{"compound": "Li8SO3", "space_group": "Pm-3m", "method": "DFT-PBEsol", "mean electronic relative permittivity": 3.353, "long-wavelength refractive index (mean over directions)": 1.831, "birefringence (extraordinary less ordinary index)": 0.000}
{"compound": "La3BiO3", "space_group": "C2/m", "method": "DFT-PBEsol", "remark": "doubtful", "mean electronic relative permittivity": 11.07, "long-wavelength refractive index (mean over directions)": 3.327}
{"compound": "Na4NiPtSe4", "space_group": "Cm", "method": "DFT-PBEsol", "remark": "doubtful", "mean electronic relative permittivity": 8.582, "long-wavelength refractive index (mean over directions)": 2.929}
{"compound": "Cs2HfBrCl4I", "space_group": "I4mm", "method": "DFT-PBEsol", "mean electronic relative permittivity": 3.286, "long-wavelength refractive index (mean over directions)": 1.813, "birefringence (extraordinary less ordinary index)": 0.057}
{"compound": "BeZn2CdSeTe3", "space_group": "Cm", "method": "DFT-PBEsol", "remark": "doubtful", "mean electronic relative permittivity": 8.267, "long-wavelength refractive index (mean over directions)": 2.875}
{"compound": "Ca3PbGe2O8", "space_group": "C2", "method": "DFT-PBEsol", "mean electronic relative permittivity": 3.942, "long-wavelength refractive index (mean over directions)": 1.985}
{"compound": "SrCaW2O8", "space_group": "P2", "method": "DFT-PBEsol", "mean electronic relative permittivity": 4.179, "long-wavelength refractive index (mean over directions)": 2.044}
{"compound": "Ga4B2N4AsP", "space_group": "Cm", "method": "DFT-PBEsol", "remark": "doubtful", "mean electronic relative permittivity": 8.149, "long-wavelength refractive index (mean over directions)": 2.855}